Simulation summary

HSE06 ΔSCF on r2SCAN+rVV10 geometries run on (0001) surface of AlN with three fluorine atoms for every four outermost aluminum atoms, surface F atom (bonded to Al; 0.1 Å below the adsorbate-free surface's top heavy atom; F-Al 1.66 Å; one of 3 alike) beside intact adsorbed SiMe3Cl, adsorbate coverage of 1.00 per nm² (remark: its lab check passed, but had no case like this; the slab has an unscreened polarization field; the slab's own field lowers the top's lines by roughly 0.55 eV against the substrate's; at best metastable, as a reacted form is lower; a bond of the surface opens) finished: core-level F 1s binding energy (from the vacuum level of the adsorbate-free surface, calibrated to one measured line) = 690.11 eV
HSE06 on r2SCAN geometries run on melt-quenched amorphous InGaZnO4 (quench rate 270 K/ps), Ga atom (bonded to 5 O; 3.44 Å from the defect) at an O vacancy with one H 2.3 Å away (charge -1; as H on metal; the missing O was bonded to 2 In and 2 Zn; the metals nearest to the vacant site are Zn at 1.6 Å, In at 1.8 Å, Zn at 1.9 Å, In at 2.3 Å and Ga at 3.4 Å) (remark: such values missed their lab check; a learned potential made the glass; it may ionize in a larger cell; metals trap two of the electrons, and in HSE06 such forms are almost never as stable as charge +1) finished: quadrupole coupling C_Q of ⁷¹Ga = 23.9 MHz
transition-state theory on r2SCAN+rVV10 with PBEsol's prefactor run on one W adatom on strained Pt(111) (εxx = εyy = +1.5%) (remark: not checked against measurements; the slab's magnetism may be an artefact; the prefactor is assumed, and may be tenfold off) finished: rate per path of exchange with a surface atom (25 °C) = 3.7 s⁻¹, rate per path of exchange with a surface atom (100 °C) = 980 s⁻¹, rate per path of exchange with a surface atom (250 °C) = 560000 s⁻¹, rate per path of exchange with a surface atom (400 °C) = 1.9e+07 s⁻¹
RPBE//r2SCAN+rVV10 run on Si(110), with one H on each top Si atom, etch step (*Si)(*SiH)2Si• + CF4(g) → (*Si)(*SiH)2SiF + CF3(g) (the dangling bond taking F from CF4), 1.25 nm² cell (remark: not checked against measurements) finished: adsorption energy before reaction (negative if bound) = 0.06 eV, reaction energy (from the separated reactants to the separated products) = -0.27 eV, reaction energy (from the separated reactants to the adsorbed products, before desorption) = -0.17 eV, desorption energy of the gaseous product = -0.10 eV
harmonic transition-state theory on r2SCAN+rVV10//rev-vdW-DF2 run on NiCl2* + B* → NiCl* + BCl* step on the (111) surface of Ni (remark: the same calculation in rev-vdW-DF2 missed its lab check on barriers; the saddle is only one stage's, and another may be higher; a lower path, on which other bonds change too, may exist; DFT didn't follow the whole path) finished: log10 of the forward rate constant in s⁻¹ (200 °C, per site at unit coverages) = 5.8, log10 of the forward rate constant in s⁻¹ (300 °C, per site at unit coverages) = 7.0, log10 of the forward rate constant in s⁻¹ (400 °C, per site at unit coverages) = 7.8, log10 of the backward rate constant in s⁻¹ (300 °C, per site at unit coverages) = 5.5
LAK on r2SCAN geometries run on amorphous In-Ga oxide (In:Ga = 1:2), O atom (bonded to 1 In and 2 Ga; 2.92 Å from the defect) at interstitial H (charge +1; as a hydroxyl; nearest metals Ga at 2.5 Å, In at 2.6 Å, Ga at 2.7 Å, Ga at 2.8 Å and In at 3.2 Å) (remark: such values missed their lab check; a learned potential made the glass) finished: quadrupole coupling C_Q of ¹⁷O = 4.69 MHz
DD-r2SCAN run on carbon (C) [#227], substitutional aluminum atom paired with a vacancy (AlC–VC), spin magnetic moments of 1 and 0 μB in charge states -2 and -3, respectively (remark: an unsure charge correction; such values missed their lab check) finished: relaxation energy (charge -2, from the geometry of charge -3) = 0.06 eV, Huang Rhys factor (charge -2, from the geometry of charge -3) = 0.65, effective phonon energy (charge -2, along the -2/-3 configuration coordinate) = 93 meV, relaxation energy (charge -3, from the geometry of charge -2) = 0.06 eV, Huang Rhys factor (charge -3, from the geometry of charge -2) = 0.65, effective phonon energy (charge -3, along the -2/-3 configuration coordinate) = 94 meV
HSE06 on r2SCAN+rVV10 geometries run on monoclinic (P21/c) ZrO2 with Sr on 6.25% of the cation sites and Mo on 6.25% of the cation sites, stress-free, one quasi-random Zr28Sr2Mo2O64 cell (remark: not checked against measurements) finished: energy relative to the polar Pca21 phase = -34.7 meV per formula unit
HISS run on O-site Cl dopant in amorphous InGaZnO (In/Ga/Zn = 1/4/1), site: O, original neighbors: Zn 1.96 Å, Zn 1.98 Å, Ga 2.02 Å, In 2.17 Å (remark: a learned potential made the glass; not checked against measurements; one site in one model) finished: Fermi level, counted upwards from the conduction band minimum, at which the ion takes two electrons and parts into a neutral O vacancy and a distant ion (charge +1) = 0.06 eV
PBEsol on HSE06 geometries run on wurtzite GaN [P63mc], Pd on Ga's site, charge +1, spin 1, about C3v symmetry, nucleus: N with 4 Ga at 1.93 to 1.95 Å, 4.92 Å from the atom with the most spin, mean of 6 alike finished: isotropic ¹⁴N hyperfine coupling a = 1.67 MHz, axial ¹⁴N hyperfine coupling b (A∥ = a + 2b) = 0.69 MHz, quadrupole coupling eQVzz/h of ¹⁴N = 0.11 MHz, net spin on the atom (in its Voronoi cell) = 0.025 electrons
HSE06 on r2SCAN geometries run on a-GaZnO (Ga:Zn = 1:2), Zn atom (bonded to 4 O at 1.91 to 2.20 Å), defect-free, melt-quenched sample 3 (remark: such values missed their lab check; a learned potential made the glass) finished: quadrupole coupling C_Q of ⁶⁷Zn = 21.6 MHz
r2SCAN run on a-In-Zn-O (In:Zn = 2:1) containing an O_i defect, at a site where it rests at charge 0 as a peroxide ion, with O bonded to In at 2.26 Å, In at 2.31 Å, In at 2.34 Å, and O bonded to In at 2.22 Å, In at 2.33 Å, Zn at 2.47 Å (remark: a learned potential made the glass; not checked against measurements, and a related check on crystals missed; a single hole may be bound too weakly; one site in one model; includes a lasting rearrangement of the glass) finished: effective correlation energy U = -0.17 eV
r2SCAN run on S diffusion along the coincidence interface of Mo(001) with TiN(001), lattices matched 8:9 by surface cells, in-plane rotation 45°, TiN lattice strained to fit by -0.7% and -0.7% (remark: this method missed its lab check; an idealized interface) finished: segregation energy from its most stable site in bulk Mo (negative if bound) = -2.79 eV
HISS run on beta-Si3N4 [P63/m], Mg on Si's site next to interstitial H, net spin 1 μB at charge -2 and 0 μB at charge -3 (remark: one charge is never the lowest (negative U); it has rearranged away from the named sites; the pair isn't bound at some charges) finished: mass-weighted displacement ΔQ between the charge states (-2/-3) = 3.03 amu^½ Å, largest displacement of an atom between the charge states (-2/-3) = 0.75 Å
RPBE//rev-vdW-DF2 run on elementary step Si3H8* → SiH3SiH2* + SiH3* over the Si termination of TaSi2(10-12) in the presence of preadsorbed fluorine (15.7 atoms/nm²), 1.53 nm² surface supercell (remark: the surface itself rearranges; the layer rearranges into a lower form than its reference; an adsorbed state may be short-lived; it may split as it lands; the layer has a lower arrangement that the search missed; counts from the reactant's rearranged layer; the search may have missed a lower arrangement of the layer; may include a further rebuilding of the surface; no saddle, and the path may rise further; the reactant is unbound in this method, so this means little) finished: energy of the proposed path's top above the adsorbed reactant = 2.21 eV
RPBE on r2SCAN+rVV10 geometries run on a shorted capacitor of polar (Pca21) Hf0.5Zr0.5O2 (001) between Mo(110) electrodes, 8 cation planes thick, ordered alloy, bcc Mo strained to fit the film, abrupt single-domain model, polarization counted from cubic fluorite, with Pt in place of the metal of the electrode's first plane at its top interface, polarized away from the top interface (remark: not checked against measurements; an electrode reconstructed) finished: shift of the top interface's electron barrier from the unmodified interface's = 0.59 eV
ωB97M-V/SMD//B3LYP-D4 run on second TS in the Si-O bond-breaking reaction of the SiO2 model cluster Si(OH)2F-OSi(OH)3 with HF2⁻(aq), 6 further explicit waters, etchant at 1 mol/L, associative path; at this point: Si-O breaks and H transfer finished: Si-O Wiberg bond order (bond to the leaving group) = 0.38, intrinsic atomic orbital charge on the central Si = 1.96 e, intrinsic atomic orbital charge on the leaving O = -0.92 e
r2SCAN ΔSCF on r2SCAN+rVV10 geometries run on bare monoclinic-phase HfO2 (-111) substrate, Cl atom (bonded to 2 Hf of the surface) of reacted PCl3 (split into Cl2P (on Hf and O) and Cl (on Hf)), adsorbate coverage of 0.76 per nm² (remark: its lab check passed, but had no case like this; other products may be lower) finished: core-level Cl 2p3/2 binding energy (from the vacuum level of the adsorbate-free surface, calibrated to one measured line) = 203.50 eV
LAK on r2SCAN geometries run on amorphous In-Zn oxide (In:Zn = 1:5), Zn atom (bonded to 5 O; to 4 O without the defect; 3.68 Å from the defect) at an O vacancy (charge +2; the missing O was bonded to 1 In and 3 Zn; nearest metals Zn at 2.4 Å, Zn at 2.5 Å, Zn at 2.7 Å, Zn at 3.1 Å and In at 3.1 Å) (remark: such values missed their lab check; a learned potential made the glass; includes a lasting rearrangement of the glass) finished: quadrupole coupling C_Q of ⁶⁷Zn = -28.6 MHz
DD-RSH-CAM run on ordered ZnSe0.25S0.75 [#215], arsenic incorporated on the zinc sublattice (AsZn), atomically ordered alloy finished: emission width at 300 K (hole capture at charge 0) = 0.50 eV
PBEsol on HSE06 geometries run on ordered Hf0.5Zr0.5O2 [#7], aluminum incorporated on the zirconium sublattice paired with titanium incorporated on the hafnium sublattice (AlZr–TiHf), polar orthorhombic phase, Hf and Zr in alternate (001) planes, charge -2, spin 1/2, about C1 symmetry, nucleus: O with 1 Ti at 2.02 Å and 2 Zr at 2.03 to 2.15 Å, 2.02 Å from the atom with the most spin finished: isotropic ¹⁷O hyperfine coupling a = 3.88 MHz, axial ¹⁷O hyperfine coupling b (A∥ = a + 2b) = -0.46 MHz, quadrupole coupling eQVzz/h of ¹⁷O = 1.37 MHz, net spin on the atom (in its Voronoi cell) = 0.005 electrons
rev-vdW-DF2 run on reaction SiH3CH3* → CH3* + SiH3* on Ru/Si-terminated CsCl-type RuSi(110) precovered with 7.2 Cl per nm², 0.97 nm² surface supercell (remark: this method missed its lab check on clean surfaces' barriers; the layer rearranges into a higher form than its reference, and a lower one may exist; the barrier may be too high, as the path starts above the reactants' lowest state; the surface itself rearranges) finished: activation barrier from the adsorbed reactant = 1.52 eV
PBEsol on r2SCAN geometries run on rhodium silicide (RhSi) [#62], silver incorporated on the silicon sublattice (AgSi), chemical-potential range limited by precipitation of the pure elements or by vacancies forming spontaneously, without other compounds as competing phases (remark: not checked against measurements) finished: solution energy (Rh-rich, Ag from bulk Ag) = 1.71 eV, solution energy (Si-rich, Ag from bulk Ag) = 3.48 eV
HISS + one-dimensional multiphonon theory with HSE06 coupling run on anatase TiO2 [I41/amd], Zn on Ti's site, net spin 2 μB at charge +2 and 1 μB at charge +1 (remark: the same atoms are lower as another defect; other routes probably dominate; such values missed their lab check badly, and real capture can be far faster) finished: direct multiphonon capture cross-section at 300 K (electron capture at charge +2) = 1.1e-21 cm²
HSE06 run on nitrogen substituting for oxygen near the interface of amorphous Al2O3 on amorphous InGaZnO4, layer: amorphous InGaZnO4, distance from interface 2: 2.7 Å, bonded atoms: 1 Ga + 2 In + 1 Zn (remark: one site in one model; this method missed its lab check) finished: isotropic N-14 hyperfine coupling of the atom with the most spin (charge state +3) = 18.0 MHz
r2SCAN run on molybdenum disilicide (MoSi2) [#139], (001) cleavage through a layer of substitutional Ir on Mo sites, C11b structure, 2.44 Ir per nm² or 1 per 4 primitive cells of the plane, neutral cell, cut between atomic planes 1.33 Å apart, with Si outermost on both sides, with Ir in the crystal before cleaving finished: Bader charge of Ir = -1.37 e, shortest Ir-Si distance = 2.63 Å, expansion normal to the sheet = -0.01 Å
r2SCAN with HSE06 band edges run on YAG (YAG) [#230], strontium incorporated on the yttrium sublattice (SrY), using elemental reference phases for the atomic chemical potentials (remark: not checked against measurements) finished: formation energy with Fermi level in mid gap = 3.17 eV, most stable charge with Fermi level in mid gap = -1 e
RPBE//r2SCAN+rVV10 run on bulk Al2O3 [R-3c], etch reaction 1/2 Al2O3(s) + 3 HCl(g) + 2 THF(g) → AlCl3(THF)2(g) + 1.5 H2O(g) (remark: only r2SCAN+rVV10 has a lab check's verdict) finished: overall reaction energy per atom removed = -0.63 eV
HSE06 ΔSCF on r2SCAN geometries run on amorphous In-Ga oxide (In:Ga = 2:1), Ga atom (neighbours O at 1.83, 1.86, 1.87 and 1.89 Å; nearest metal Ga at 3.07 Å; 1.77 Å from the defect) at an O vacancy (charge +2; the missing O was bonded to 3 In and 1 Ga; nearest metals Ga at 1.8 Å, In at 2.1 Å, In at 2.1 Å, In at 2.6 Å and Ga at 3.8 Å) (remark: not checked against measurements; a learned potential made the glass; includes a lasting rearrangement of the glass; without the cell's charged background, about 0.2 eV higher per unit of positive charge) finished: core-level Ga 2p binding-energy shift (relative to its element's mean in the defect-free film) = 0.05 eV
r2SCAN+rVV10 run on non-crystalline SiOCN with 11 atom % H (represented by Si40O40N18C10H14), reaction Si-C + H2S → Si-SH + H-C of one molecule with one Si-C bond, at one 1.98 Å bond picked for a low transition state and for a low product, with the attacked Si bonded to 2 O, 1 N and 1 C, and the leaving C to 2 H and 2 Si at angles of 97°, 109° and 140° to the bond, at the transition state (remark: the glass is a bond-switching model) finished: Bader charge of the attacked Si = 2.92 e, Bader charge of the leaving C = -1.17 e, Bader charge of the molecule's S = -0.33 e, Bader charge of the transferred H = 0.28 e
HSEsol run on wurtzite zinc oxide, osmium incorporated on the zinc sublattice (OsZn), lowest-energy configuration for each charge state (remark: the spin is unsure; not checked against measurements) finished: relaxation volume (charge +1, Fermi level at the valence band top) = 8.5 Å³, relaxation volume (charge +1, Fermi level at the conduction band bottom) = 10.8 Å³, slope of the formation energy with tensile biaxial strain in the (001) plane (charge +1, Fermi level at the valence band top) = -186 meV/%, slope of the formation energy with tensile strain under uniaxial stress along [100] (charge +1, Fermi level at the valence band top, minimum over orientations) = -95 meV/%, slope of the formation energy with tensile strain under uniaxial stress along [100] (charge +1, Fermi level at the valence band top, maximum over orientations) = -29 meV/%
r2SCAN run on a-GaZnO (Ga:Zn = 1:5), Zn atom (bonded to 4 O; 3.85 Å from the defect) at an O vacancy (charge +2; the missing O was bonded to 1 Ga and 2 Zn; nearest metals Ga at 2.4 Å, Zn at 2.7 Å, Zn at 2.7 Å, Zn at 2.7 Å and Zn at 2.8 Å) (remark: not checked against measurements; a learned potential made the glass; without the cell's charged background, about 0.2 eV higher per unit of positive charge; with the core hole its sign may differ) finished: initial-state Zn 1s binding-energy shift (relative to its element's mean in the defect-free film) = 0.20 eV, initial-state Zn 1s binding-energy shift (relative to the same atom without the defect) = 0.12 eV